crystal; system; theory; remark; result
clean Mo(110) surface; "Cl atom (in ClH2Si; bonded to Si) of the adsorbed product of the step SiH2Cl2 → SiH2Cl* + Cl*, coverage 0.89 per nm²"; r2SCAN ΔSCF on r2SCAN+rVV10 geometries; "not checked against measurements; the product may have lower forms"; "Cl 2p3/2 binding energy shift relative to Cl bonded to Si in gas-phase SiH2Cl2 (work function of the adsorbate-free surface added) -2.52 eV; initial-state contribution to the Cl 2p3/2 core-level shift relative to Cl bonded to Si in gas-phase SiH2Cl2, with the work function of the adsorbate-free surface added -0.07 eV; Cl 2p3/2 final-state shift (screening part only) vs. Si-bonded Cl in SiH2Cl2(g), after adding the adsorbate-free surface work function -2.45 eV"
α-cristobalite SiO2(101) surface with 4.9 single silanol groups per nm²; "Cl atom (bonded to Si; accepting an H bond from O; one of 2 alike) of intact adsorbed SiCl2, coverage 0.61 per nm²"; PBEsol ΔSCF on r2SCAN+rVV10 geometries; "not checked against measurements; at best metastable, as a reacted form is lower"; Cl 2p3/2 binding energy shift relative to Cl bonded to Si in gas-phase SiCl2 -1.42 eV